formula; space group; system; functional; result
orthorhombic K2AuSb; Cmcm; neutral Au antisite on the K site, 32-atom cell, from the pure elements; r²SCAN; E_form 0.98 eV
BaHfP2O8; C2/m; -; HSE; calculated E_gap 6.76 eV